DFT results

r²SCAN with HSE06 band edges predicts that a germanium-on-zinc antisite (Ge(Zn)) in wurtzite-stannite ZnCu2GeS4 [#31] (in the growth that favours it most) (remark: further charges may be stable) has a formation energy with the Fermi level at midgap of 1.01 eV.
r²SCAN with HSE06 band edges gives an oxygen self-interstitial (O(i)) in monoclinic Y2OS2 [#14] (in the growth that favours it most) a formation energy with the Fermi level at midgap of 1.81 eV.
r²SCAN with HSE06 band edges gives a silicon dopant on an aluminum site (Si(Al)) in cubic ordered Ga0.75Al0.25N [#215] (in the growth that favours it most) a formation energy with the Fermi level at midgap of -0.58 eV.
r²SCAN with HSE06 band edges predicts that interstitial H in tetragonal SrSnO3 [I4/mcm] (in the growth that favours it most) has a formation energy with the Fermi level at midgap of -0.03 eV.